According to LDA on r2SCAN+rVV10 geometries, a free-standing (01-12) film of 7 cation layers cut from α (corundum, R-3c) Al2O3 (indexed on a 4.8 × 4.8 × 13.0 Å cell, bare) (remark: not checked against measurements) has an E_surf (mean of both faces) of 2.46 J/m2, an energy relative to the bulk α (corundum, R-3c) phase of 533.8 meV per cation and an absolute vacuum-level difference between the two surfaces of 1.77 eV.